Compound  Space group  Case  Method  Result  experiment
orthorhombic Hf$_3$PbO  Cmcm, No. 63  biaxially strained by -3% in the (010) plane  PBEsol  mean density of states in a window of roughly ±0.2 eV centred on E$_F$ 0.501 states/eV per atom; mean biaxial stress (tension positive) -2.480 GPa  -
monoclinic PtAu$_3$Pd$_3$Al  C2/c, No. 15  -  r2SCAN  formation enthalpy -0.31 eV/atom  -
orthorhombic titania (TiO$_2$)  Ama2, No. 40  using the GeO$_2$ cell parameters  PBEsol  hole effective mass (harmonic mean over directions) 2.445 m_e; median optical transition energy 6.710 eV  unstrained TiO2 (anatase, I41/amd): hole mass = 0.8 m_e
trigonal CrVZrN$_3$  P3m1, No. 156  -  LDA  lowest q = 0 optical phonon frequency ν$_{opt}$ (minus sign if imaginary) 142.1 cm-1  -
trigonal Li$_{14}$Mn$_2$O$_9$  P$\bar{3}$, No. 147  -  HISS  largest atomic spin magnetic moment 4.119 Bohr magnetons  -
Fe3Co4Si2  P-3m1  -  r2SCAN  mean density of states in a window of roughly ±0.2 eV centred on E$_F$ 0.379 states/eV per atom; spin polarization near E$_F$ -8.13 %; largest atomic spin magnetic moment 2.954 Bohr magnetons  -
monoclinic Sb$_3$Ga$_2$P$_2$As$_3$  Cm, No. 8  -  PBEsol  density 5.096 g/cm^3; average nearest-neighbor distance ⟨d$_{NN}$⟩ 2.487 Å; unit-cell edge length a 12.36 Å; lattice parameter b 3.890 Å; unit-cell parameter c 12.33 Å; lattice parameter β (conventional cell) 119.5 degrees  -
cubic Fe$_3$As  Pm$\bar{3}$m, No. 221  -  HSE06  magnetic moment 2.28 μB/atom  -
tetragonal Mg$_2$CdHgTe$_4$  I$\bar{4}$, No. 82  -  HSE06  average electron effective mass 0.14 m_e  -
Cu2O  P42/mnm  -  r2SCAN  mean density of states in a window of roughly ±0.2 eV centred on E$_F$ 0.098 states/eV per atom  -
monoclinic BaSrCu$_3$O$_5$  Pm, No. 6  -  LDA  calculated E$_{gap}$ 0.00 eV  -
tetragonal Y$_4$Au$_3$Zn  P4/mmm, No. 123  biaxially strained by -3% in the (001) plane  PET-OMAD-S (machine-learned potential)  strain energy 14.29 meV atom⁻¹; mean biaxial stress (tension positive) -3.370 GPa  -